Simulation summary

HSE12s gives the (001) surface plane of lanthanum yttrium selenide (La4YSe5) in I4/m (9.0 Å film) a calculated electronic band gap of 0.00 eV.
BLYP gives a (0001) surface slab of TaRu3 intermetallic (about 9 Å thick) a calculated electronic band gap of 0.00 eV.
PBEsol gives Zr3PAs in Cmcm a calculated electronic band gap of 0.00 eV.
HSE12s gives the (110) surface of Rb2LaOsO6 in Fm-3m (12.1 Å film) a calculated electronic band gap of 0.00 eV.
HSE12s gives the (001) surface of LiScF4 in I41/a (7.5 Å film) a calculated electronic band gap of 9.21 eV.
HISS gives a (10-10) film of Hf2Co3Ge (about 9 Å thick (on the ordered crystal's own axes), with Ni for the outermost Co) a calculated electronic band gap of 0.00 eV.
HSE06 gives the (100) surface plane of Ru2Ni3Al5 intermetallic in Cmmm (4.1 Å film) a calculated electronic band gap of 0.00 eV.
PBEsol predicts that lithium sulfide (Li2S) in P6_3/mmc has a calculated electronic band gap of 2.94 eV.
PBEsol predicts that Cs2Rb2OBr2 in I4/mmm has a calculated electronic band gap of 0.94 eV.
r2SCAN predicts that Li4CuNCl2 in Immm has a calculated electronic band gap of 1.47 eV.
HSE06 gives the (0001) surface plane of TiW3 intermetallic in R-3m (3.7 Å film) a calculated electronic band gap of 0.00 eV.
HSE06 predicts that the (11-20) surface plane of strontium iron gold oxide (Sr2FeAuO6) in R-3 (5.6 Å film) (remark: not the ground state) has a calculated electronic band gap of 0.87 eV.
PBEsol gives Zr3Ti3Sn2 intermetallic in Pm a calculated electronic band gap of 0.00 eV.
HISS predicts that the (311) surface plane of K2Pt intermetallic in Fm-3m (11.3 Å film) has a calculated electronic band gap of 1.40 eV.
BEEF-vdW gives the (001) surface plane of Ti8Zn intermetallic in I4/mmm (7.8 Å film) a calculated electronic band gap of 0.00 eV.
PBEsol predicts that the (110) surface plane of vanadium silver oxide (V2AgO6) in P-1 (9.9 Å film) (remark: doubtful: the gap is so narrow that the bands may be crossed or inverted) has a calculated electronic band gap of 0.09 eV.